PBEsol+D3 run on InGa5Te3Se3, neutral selenium-on-tellurium antisite defect (Se_Te) (site 1 of 3) in a sheet, 36-atom cell finished: electron affinity χ = 3.7 eV
DFT-HSE06 run on ordered InP0.25As0.5Sb0.25 (I-42m), tin at the indium position (Sn_In), 1 in 16 finished: calculated widest DOS gap near the Fermi level E_F = 0.228 eV, calculated ε(lowest unoccupied) − ε(highest occupied) = 0.000 eV
DFT-HSE06 run on Pt3Cu4 (I4/mmm), (101) surface, 8.2 Å film finished: calculated electronic band gap = 0.0 eV
rVV10 run on NiCl2 (P6_3mc) finished: calculated electronic band gap = 1.1 eV; vs expt.: NiCl2 (R-3m): band gap 4.7 eV
DFT-r2SCAN run on Hf3PtCu2Zn3 (P-62m) finished: unit-cell edge length a = 6.842 Å, c-axis lattice parameter = 3.595 Å
optB88-vdW run on ordered Zr0.5Ti0.5N (C2/m), (010)-oriented surface, 6.2 Å film finished: E_vac − E_F = 3.4 eV
TASK run on VMo2NbS8 (Cm) finished: electronic density of states near the Fermi level (within about 0.4 eV) = 0.476 states/eV per atom
HSE06+D3 run on Sb2SSeTe (P2_1/m) finished: calculated electronic band gap = 0.5 eV
DFT-r2SCAN run on YWN2 (Pnma), P substituting for N (next to 3 W and 3 Y), 1 in 16 finished: ΔE_sub = 2.7 eV
DFT-HSE06 run on OsAl, (110)-cut slab, about 11 Å thick, with Fe for the outermost Os finished: magnetization M = 0.5 μB/atom
DFT-r2SCAN run on CdSbO2Cl (P2_1/m) finished: calculated minimum direct band gap = 2.988 eV
optPBE-vdW run on Ta2GaC (R3m) finished: electronic density of states near the Fermi level (within about 0.4 eV) = 0.329 states/eV per atom